* cesium zinc tin silicide (Cs₄Zn₂SnSi) (Amm2): r²SCAN wavenumber of the lowest-lying optical phonon at the Brillouin zone centre (negative if imaginary) 30.59 1/cm
* GaAl₅P₅As (Cm), at 1 GPa: GGA-PBEsol wavenumber of the lowest-lying optical phonon at the Brillouin zone centre (negative if imaginary) 77.97 1/cm, mean clamped-ion dielectric constant 8.865, n_avg (long-wavelength limit, mean over directions) 2.977
* lithium bismuth titanium oxide (LiBiTi₂O₆) (P4mm): SevenNet-0 (machine-learned potential) wavenumber of the lowest-lying optical phonon at the Brillouin zone centre (negative if imaginary) -30.70 1/cm
* BP (P6̄m2), -2% uniaxial strain along [1-100]: rVV10 wavenumber of the lowest-lying optical phonon at the Brillouin zone centre (negative if imaginary) 36.58 1/cm
* Pd-Pt-In compound Pd₂PtIn₃ (P3̄m1): HSE06 wavenumber of the lowest-lying optical phonon at the Brillouin zone centre (negative if imaginary) 46.45 1/cm
* LiMgSeI (R3m): PET-OMat-S (machine-learned potential) wavenumber of the lowest-lying optical phonon at the Brillouin zone centre (negative if imaginary) 37.39 1/cm, mean κ_lat (T = 300 K) 6.068 W/(m K), lattice thermal conductivity perpendicular to the c axis at 300 K 7.044 W/(m K), c-axis component of the lattice thermal conductivity tensor at 300 K 4.117 W/(m K), direction-averaged lattice contribution to the thermal conductivity at 300 K with every element isotopically pure 6.195 W/(m K)
* Sb₂Ga₂Al₃As₇ (R3m): PET-MAD-S 1.6 (machine-learned potential) wavenumber of the lowest-lying optical phonon at the Brillouin zone centre (negative if imaginary) -27.52 1/cm
* tantalum zirconium molybdenum phosphide (Ta₂Zr₂MoP₅) (P6̄m2): PET-OMat-S (machine-learned potential) wavenumber of the lowest-lying optical phonon at the Brillouin zone centre (negative if imaginary) 74.07 1/cm
* WInO4 (P21/c), -1.2% uniaxial strain along [100]: r²SCAN wavenumber of the lowest-lying optical phonon at the Brillouin zone centre (negative if imaginary) 88.55 1/cm
* barium calcium telluride (BaCa₄Te₅) (C2/m), -3% biaxial strain in the (001) plane: GGA-PBEsol wavenumber of the lowest-lying optical phonon at the Brillouin zone centre (negative if imaginary) 56.20 1/cm, mean clamped-ion dielectric constant 7.048, n_avg (long-wavelength limit, mean over directions) 2.655
* Nb-Pt compound NbPt₂ (Immm), +3% uniaxial strain along [010]: optB88-vdW wavenumber of the lowest-lying optical phonon at the Brillouin zone centre (negative if imaginary) 90.42 1/cm
* Cd2SnPbGe2P2As2 (P1), -0.8% biaxial strain in the (100) plane: r²SCAN wavenumber of the lowest-lying optical phonon at the Brillouin zone centre (negative if imaginary) 36.26 1/cm
* SnZn3TeSe3 (Pm): GGA-PBEsol wavenumber of the lowest-lying optical phonon at the Brillouin zone centre (negative if imaginary) 42.75 1/cm, mean clamped-ion dielectric constant 9.757, n_avg (long-wavelength limit, mean over directions) 3.124
* hexagonal PdTe, +1% biaxial strain in the (0001) plane, other dimensions held: rev-vdW-DF2 wavenumber of the lowest-lying optical phonon at the Brillouin zone centre (negative if imaginary) 78.09 1/cm
* Ta-Al compound Ta₃Al₅ (Pmmm): MACE-MPA-0 (machine-learned potential) wavenumber of the lowest-lying optical phonon at the Brillouin zone centre (negative if imaginary) 89.38 1/cm
* Sr-Ag-Mg compound Sr₂AgMg (Amm2): MACE-MPA-0 (machine-learned potential) wavenumber of the lowest-lying optical phonon at the Brillouin zone centre (negative if imaginary) 65.20 1/cm
* YAlI4 (C2/m): LDA wavenumber of the lowest-lying optical phonon at the Brillouin zone centre (negative if imaginary) 34.57 1/cm
* α-quartz SiO2 (P3221), +2.25% shear strain between [1-100] and [0001]: rigid-ion Morse (force field) wavenumber of the lowest-lying optical phonon at the Brillouin zone centre (negative if imaginary) 164.0 1/cm
* BaAg2SnS2Se2 (C2): r²SCAN wavenumber of the lowest-lying optical phonon at the Brillouin zone centre (negative if imaginary) 39.88 1/cm
* titanium tin selenide (TiSn₂Se₆) (C2/m): r2SCAN+rVV10 wavenumber of the lowest-lying optical phonon at the Brillouin zone centre (negative if imaginary) -109.8 1/cm
* SbSe (P3̄m1), on the lattice of SbS: HSE06+D3(BJ) wavenumber of the lowest-lying optical phonon at the Brillouin zone centre (negative if imaginary) 30.84 1/cm
* TaAs (I41md), +4.5% shear strain between [001] and [110]: MACE-MPA-0 (machine-learned potential) wavenumber of the lowest-lying optical phonon at the Brillouin zone centre (negative if imaginary) 108.8 1/cm
* Nb4B2SnO (P-6m2): MACE-MPA-0 (machine-learned potential) wavenumber of the lowest-lying optical phonon at the Brillouin zone centre (negative if imaginary) 46.98 1/cm
* BCl₃ (P6₃/m), at 3 GPa: rVV10 wavenumber of the lowest-lying optical phonon at the Brillouin zone centre (negative if imaginary) 68.07 1/cm
* SnPt₂S₄Se₂ (P3m1), +3% uniaxial strain along [1-100], other dimensions held: r2SCAN+D3(BJ) wavenumber of the lowest-lying optical phonon at the Brillouin zone centre (negative if imaginary) 20.24 1/cm
* Mn3Fe2 (P4/mmm): PET-OMat-S (machine-learned potential) wavenumber of the lowest-lying optical phonon at the Brillouin zone centre (negative if imaginary) 88.28 1/cm
* Ag₂SiSe₃ (P2₁/c), -3.6% uniaxial strain along [010]: HSE06 wavenumber of the lowest-lying optical phonon at the Brillouin zone centre (negative if imaginary) 17.04 1/cm
* zirconium ruthenium silicide (Zr₂Ru₃Si) (R3̄m): GGA-PBEsol wavenumber of the lowest-lying optical phonon at the Brillouin zone centre (negative if imaginary) -59.01 1/cm
* TeSO₆ (R3̄): GGA-PBEsol wavenumber of the lowest-lying optical phonon at the Brillouin zone centre (negative if imaginary) 242.1 1/cm, mean clamped-ion dielectric constant 6.330, n_avg (long-wavelength limit, mean over directions) 2.516, optical anisotropy Δn (ne − no) 0.326
* Ba₂ScO₃F (P4/nmm), on the lattice of Ba2YO3F: GGA-PBEsol wavenumber of the lowest-lying optical phonon at the Brillouin zone centre (negative if imaginary) 32.47 1/cm, mean clamped-ion dielectric constant 3.810, n_avg (long-wavelength limit, mean over directions) 1.952, optical anisotropy Δn (ne − no) -0.063
* InGaPSb (P3m1), +4.5% shear strain between [0001] and [1-100]: GGA-PBEsol wavenumber of the lowest-lying optical phonon at the Brillouin zone centre (negative if imaginary) 42.30 1/cm
* MgMnC2O6 (R-3): HSE06 wavenumber of the lowest-lying optical phonon at the Brillouin zone centre (negative if imaginary) 178.1 1/cm